Calculated properties

Task: estimate the HSE06 result for a substitutional Be impurity (Al or Ga site) at the AlN/GaN(0001) interface (2.85×10¹⁴ per cm²).
Answer: dopant energy on the Ga sublattice deep inside GaN, relative to the primary interface site 0.04 eV, energy relative to the main interface site (Ga site, third atomic layer of GaN) 0.00 eV, site energy w.r.t. the main interface site (substituting for Ga, 1st GaN atomic layer) 0.03 eV and dopant energy on the Al sublattice deep inside AlN, relative to the primary interface site 0.03 eV

Q: What does r2SCAN+rVV10 give for a film of Ni3Si(111) on LaCuOSe(101)?
A: The shortest interfacial contact distance is 1.94 Å and the potential step due to the interface dipole is 1.41 eV.

Q: What does r2SCAN+rVV10 give for P-6m2 NbN(10-10) on Ia-3 Lu2O3(110)?
A: The shortest interfacial contact distance is 1.87 Å and the potential step due to the interface dipole is 3.04 eV.

Q: What does r2SCAN+rVV10 give for a film of Pd(110) on SnO2(110)?
A: The shortest interfacial contact distance is 2.08 Å and the potential step due to the interface dipole is -1.43 eV.

Task: estimate the r2SCAN+rVV10 with HSE06 band edges result for the 2D heterostructure MoSi2N4/MoSSe (remark: this method failed a lab check: barrier for holes).
Answer: barrier height for holes going from the bottom layer to the top layer 0.439 eV

Q: What does r2SCAN+rVV10 with HSE06 band edges give for the TiAl(110)/GaAs(100) interface (remark: this method failed a lab check: a barrier's change between two metals on one substrate)?
A: The n-type barrier height is 1.15 eV and the p-type barrier height is 0.16 eV.

Task: estimate the HSE06 + spin-orbit coupling result for the Si1−xGex (x = 0.90625)–ZnSe heterointerface, (110) orientation, at the in-plane lattice constant of GaAs.
Answer: barrier height for holes going from the first layer to the second layer 1.533 eV, calculated band gap Eg of the first layer 0.745 eV and calculated band gap Eg of the second layer 2.318 eV

Task: estimate the r2SCAN result for the Tl/In2AsP(001) interface.
Answer: energy per unit interface area 0.62 J/m2

Task: estimate the r2SCAN with HSE06 band edges result for the SiO2/Ni3Ta interface (remark: a learned potential made the glass; doubtful).
Answer: p-type barrier height 4.911 eV

Q: What does r2SCAN+rVV10 with HSE06 band edges give for GaSb(110)/Cu2O(110)?
A: The barrier height for holes going from the film to the substrate is 1.02 eV and the barrier height for electrons going from the substrate to the film is -0.32 eV.

Q: What does r2SCAN give for the Sc/diamond(001) interface?
A: The energy per unit interface area is 0.99 J/m2.

Q: What does r2SCAN+rVV10 with HSE06 band edges give for La2Hf2O7(110)/BaTe3(100)?
A: The barrier height for holes going from the film to the substrate is -2.46 eV and the barrier height for electrons going from the substrate to the film is 2.06 eV.

Q: What does r2SCAN+rVV10 with HSE06 band edges give for the NbP(001)/In2S3(001) interface (remark: this method failed a lab check: a barrier's change between two metals on one substrate)?
A: The n-type barrier height is 0.11 eV and the p-type barrier height is 1.82 eV.

Q: What does r2SCAN+rVV10 give for Pnma YF3(010) on Fm-3m TaN(100) (remark: this method missed its lab check)?
A: The out-of-plane high-frequency dielectric constant of the film is 2.59.

Q: What does r2SCAN+rVV10 give for Ru(0001) on ZnTiO3(0001) (ilmenite structure) (remark: this method failed a lab check: a work of adhesion's change between two substrates)?
A: The W_sep is 1.40 J/m2, the interfacial work of adhesion (bounded above by 2γ of the metal) is 1.40 J/m2 and the equilibrium wetting angle θeq is 125 °.

Q: What does r2SCAN give for CaSi2 on AlGaN2(000-1)?
A: The energy per unit interface area is 0.11 J/m2.

Task: estimate the r2SCAN+rVV10 result for TiAl(101) on MgF2(101) (rutile type) (remark: this method failed a lab check: a work of adhesion's change between two substrates).
Answer: W_sep 0.71 J/m2, interfacial work of adhesion (bounded above by 2γ of the metal) 0.71 J/m2 and equilibrium wetting angle θeq 131 °

Task: estimate the r2SCAN+rVV10 result for a film of WC(11-20) on TaO2(100).
Answer: W_sep 5.42 J/m2, shortest interfacial contact distance 2.13 Å and ΔΦ (film relative to the substrate) 0.39 eV

Q: What does r2SCAN+rVV10 give for two-layer CuI?
A: The work of separation W_sep is 0.251 J/m2, the shear stiffness Ks is 9.2 GPa/nm and the van der Waals gap (nucleus to nucleus) is 3.395 Å.

Q: What does r2SCAN+rVV10 with HSE06 band edges give for AlInP2(112) [zincblende (110)]/CuInS2(110), fit 2 (remark: not checked against measurements)?
A: The barrier height for holes going from the film to the substrate is 0.00 eV and the barrier height for electrons going from the substrate to the film is 0.99 eV.

Q: What does r2SCAN+rVV10 give for a film of MgAl2Se4(0001) on ZnTiO3(0001)?
A: The W_sep is 0.38 J/m2, the shortest interfacial contact distance is 2.83 Å and the potential step due to the interface dipole is -0.63 eV.

Q: What does r2SCAN with HSE06 band edges give for NbGe2 on Ga2AsSb(110) (remark: this method failed a lab check: a barrier's change between two contacts on one III–V crystal; this method failed a lab check: a barrier's change between two nitrides or other such compounds on Si or Ge)?
A: The n-type barrier height is 0.24 eV and the p-type barrier height is 0.17 eV.

Q: What does r2SCAN with hybrid band edges give for GaN with a Tm0.8Ti0.2O1.6 overlayer (remark: a learned potential made the glass; this method failed a lab check: barrier for electrons; 4f levels left out)?
A: The barrier height for electrons going from the semiconductor to the insulator is 1.391 eV.

Q: What does r2SCAN+rVV10 give for a film of Nb5Si3(110) on ScSe(100)?
A: The W_sep is 2.06 J/m2, the shortest interfacial contact distance is 2.55 Å and the ΔΦ (film relative to the substrate) is 0.99 eV.

Q: What does r2SCAN+rVV10 with HSE06 band edges give for the Hf3Te2(001)/K2Se3(010) interface (remark: this method failed a lab check: a barrier's change between two metals on one substrate)?
A: The n-type barrier height is 0.93 eV and the p-type barrier height is 0.56 eV.

Q: What does r2SCAN with HSE06 band edges give for the NbIr3/ZnSe(001) interface (remark: this method failed its lab check)?
A: The n-type barrier height is 1.72 eV and the p-type barrier height is 0.57 eV.

Task: estimate the r2SCAN+rVV10 result for a film of NdS(100) on trigonal La2O3(0001).
Answer: shortest interfacial contact distance 2.33 Å and potential step due to the interface dipole 0.30 eV

Task: estimate the r2SCAN+rVV10 result for Ag(111) on MgSiN2(010) (β-NaFeO2 type) (remark: this method failed its lab check).
Answer: W_sep 0.98 J/m2, interfacial work of adhesion (bounded above by 2γ of the metal) 0.98 J/m2 and equilibrium wetting angle θeq 102 °

Task: estimate the r2SCAN+rVV10 with HSE06 band edges result for IrF3(10-11)/MnF2(100).
Answer: barrier height for holes going from the film to the substrate 0.96 eV and barrier height for electrons going from the substrate to the film -0.63 eV

Task: estimate the r2SCAN with hybrid band edges result for 4H-SiC with a HfxTi1−xO2 (x = 0.8) overlayer (remark: a learned potential made the glass).
Answer: barrier height for holes going from the semiconductor to the insulator 2.039 eV

Task: estimate the r2SCAN+rVV10 result for a film of Ta(111) on B6O(0001).
Answer: shortest interfacial contact distance 2.33 Å and potential step due to the interface dipole -0.85 eV

Task: estimate the r2SCAN+rVV10 result for the 2D heterostructure WSTe/PtSSe.
Answer: binding energy per unit area 16.32 meV/Å^2, interlayer distance 3.72 Å and interface dipole barrier -0.146 eV